Calculated properties

We ran r2SCAN on Hᵢ⁰ in Ba2 Bi1 Fe1 O6 (space group I4/mmm) (30-atom supercell, referenced to the pure elements) (remark: not the ground state) and found that its formation energy E_f is -0.56 eV. We ran PBEsol on a neutral Ge vacancy in YIrGe (space group Pnma) (24-atom cell) and found that its electronic DOS in a window of about ±0.4 eV centered on the Fermi energy is 0.515 states/eV per atom. We ran r2SCAN on the (110) surface of Zn3Al (space group P4/mmm) (7.8 Å film) (remark: doubtful) and found that its WF is 4.54 eV. When In_Zn (8-fold site) in Ca3 Zn4 (space group C2/m) (1-in-20 replacement) is calculated with HSE06, the substitutional energy is -0.54 eV. When Va_In⁰ in C1 In1 Zr2 (space group R-3m) (52-atom supercell) is calculated with r2SCAN+SOC, the electronic DOS in a window of about ±0.4 eV centered on the Fermi energy is 0.345 states/eV per atom. We ran rev-vdW-DF2 on a neutral Au vacancy (11-fold site) in MgAu5Al (space group P4/mmm) (28-atom cell) and found that its electronic DOS in a window of about ±0.4 eV centered on the Fermi energy is 0.305 states/eV per atom. We ran r2SCAN on Ta_Ti⁰ in Nb1 Ru3 Ta1 Ti1 (space group P4mm) (24-atom supercell) and found that its average outward displacement of the defect's nearest neighbors is 0.012 Å and its max. displacement of host atoms is 0.024 Å. We ran r2SCAN on Cs2 K2 Se1 Te1 (space group Imma) and found that its atomic volume is 44.1 Å³/atom. When Co_Nb in cubic double perovskite Sr₂AlNbO₆ (1-in-4 replacement) is calculated with HSE06, the calculated largest eigenvalue gap in the neighborhood of the Fermi level is 1.331 eV, the calculated E_gap (HOMO-LUMO) is 1.279 eV, the net spin magnetisation per cell is 2 μB and the maximum local spin moment is 1.865 μB. We ran HSE12 on the (11-20) surface of NaF3 (space group R-3m) (7.4 Å film) and found that its VBM depth below vacuum is 9.76 eV. We ran BLYP on Au1 Co2 In3 Ni4 (space group Pm) (remark: doubtful: it includes the strain energy of another functional's geometry) and found that its E_mix (ref. Ni₄Au₃In₃ and Ni₄Co₃In₃, both P2/m) is -6.062 meV atom⁻¹. We ran PET-OMat-S (machine-learned potential) on Ba1 Rh2 Zn1 (space group R-3m) and found that its elastic constant C44 is 6.76 GPa and its polycrystalline Poisson's ratio ν (Hill average) is 0.346.